First-principles data

1. F on O's site in amorphous In-Zn oxide (In:Zn = 5:1), charge -1, as a fluoride ion, with two electrons trapped near it, with F bonded to Zn at 2.12 Å, Zn at 2.16 Å, In at 2.39 Å, In at 2.45 Å: r2SCAN meta-GGA (remark: a learned potential made the glass; in a larger cell the conduction band may take its electrons) harmonic frequency of the defect's highest localized mode with the host clamped 280 cm⁻¹, net Bader charge of that fluorine atom -0.81 e
2. substitutional fluorine impurity (F_O) in low-density (4.75 g cm⁻³) amorphous InGaZnO4, charge +1, as a fluoride ion, with F bonded to Ga at 2.04 Å, In at 2.18 Å: r2SCAN meta-GGA (remark: a learned potential made the glass) harmonic frequency of the defect's highest localized mode with the host clamped 363 cm⁻¹, net Bader charge of that fluorine atom -0.80 e
3. one absorbed water molecule (undissociated or split into a hydroxyl pair) in an amorphous oxide with cation ratio In:Ga:Zn = 3:2:1, charge 0, as two hydroxyls, with O bonded to Ga at 1.96 Å, In at 2.11 Å, and O bonded to Ga at 2.01 Å, Zn at 2.15 Å, In at 2.28 Å: r2SCAN meta-GGA (remark: a learned potential made the glass) harmonic frequency of the defect's highest localized mode with the host clamped 3506 cm⁻¹, ⟨q_Bader⟩ of those O atoms -1.29 e
4. substitutional fluorine impurity (F_O) in amorphous In-Ga-Zn-O of composition In:Ga:Zn = 2:3:1, charge -1, as a fluoride ion, with two electrons trapped near it, with F bonded to In at 2.22 Å, In at 2.25 Å: r2SCAN meta-GGA (remark: a learned potential made the glass; the ion has left its site, so it's more like an interstitial near a neutral vacancy) harmonic frequency of the defect's highest localized mode with the host clamped 309 cm⁻¹, net Bader charge of that fluorine atom -0.81 e